Calculated properties

[r2SCAN with spin-orbit coupling] CdZn4Se5 (space group I-4m2, no. 119): linear spin-splitting coefficient at the conduction band minimum (r2SCAN) = 0.01 eV Å, proportion of Rashba-type spin texture at the CB edge calculated with r²SCAN = 0.00 %, valley splitting energy at the top of the valence band with the r2SCAN meta-GGA = 0.000 meV
[r2SCAN with spin-orbit coupling] CuAu-type InGaAs2: linear spin-splitting coefficient at the conduction band minimum (r2SCAN) = 0.09 eV Å, proportion of Rashba-type spin texture at the CB edge calculated with r²SCAN = 0.00 %, r²SCAN single-axis weight of the spin polarisation at the bottom of the conduction band = 50 %, overall single-axis fraction of the CBM spin texture (r2SCAN) = 50 %, valley splitting energy at the top of the valence band with the r2SCAN meta-GGA = 0.000 meV